Crystal & Space group & Case & Functional & Remark & Surface energy [J/m2] \\
\hline
ZnIn2SnN4 & I-42m & (112) surface & r2SCAN meta-GGA & may be polar & 1.76 \\
ZnPdLaSi2 & I-4m2 & (103) slab & r2SCAN meta-GGA & - & 1.20 \\
Au3NiLa3 & Imm2 & (001) slab, treated as non-magnetic & r²SCAN+rVV10 & - & 0.84 \\
double perovskite IrCaBa2O6 & - & (331) slab & r2SCAN meta-GGA & - & 1.19 \\
orthorhombic trinickel bis(arsenate) & - & (131) slab & r²SCAN+U+rVV10 & - & 1.42 \\
Y2TeO6 & P212121 & (010) slab & r2SCAN meta-GGA & - & 1.32 \\
Hg2Sr3 & P4/mbm & (100) slab & r2SCAN meta-GGA & - & 0.50 \\
Ti3AlNaO8 & Cm & (100) slab & r2SCAN meta-GGA & - & 1.08 \\
Cs2Mg3Te4 & Ibam & (001) surface & r²SCAN+rVV10 & may be polar & 0.79 \\
OsTaTi4 & C2/m & (21-1) slab & r2SCAN meta-GGA & - & 2.38 \\
VTaB3 & Cmcm & (170) slab & r2SCAN meta-GGA & - & 2.73 \\
CuBaGe & P-6m2 & (11-20) slab & r2SCAN meta-GGA & - & 0.76 \\
AgMgGaTe3 & Cm & (100) surface & r2SCAN meta-GGA & may be polar & 0.36 \\
SnH6S2Cl6 & P213 & (100) slab & r²SCAN+rVV10 & - & 0.19 \\
CoErC & P42/mmc & (103) slab & r2SCAN meta-GGA & - & 2.21 \\
Co(SCN)2 (cobaltous thiocyanate) & C2/m & (001) slab & r2SCAN meta-GGA & - & 0.03 \\
BaSn2 & P-3m1 & (10-11) surface & r²SCAN+rVV10 & - & 0.67 \\
Be2Mo2Ta & P4/mbm & (301) slab & r2SCAN meta-GGA & - & 3.55 \\
IrY2O6 & P21/c & (100) slab & r2SCAN meta-GGA & - & 0.87 \\
SnCu2 & P4/nmm & (001) slab & r²SCAN+rVV10 & - & 0.97 \\
Hg2SeS & P-4m2 & (112) surface & r²SCAN+rVV10 & - & 0.32 \\
Sn4In3Pd & I4/mmm & (112) slab & r²SCAN+rVV10 & perhaps lowered by a distortion & 0.27 \\
MoHfN2 & Pnma & (112) slab & r2SCAN meta-GGA & - & 2.08 \\
Bi2TeS2 & R3m & (0001) slab & r²SCAN+rVV10 & - & 0.18 \\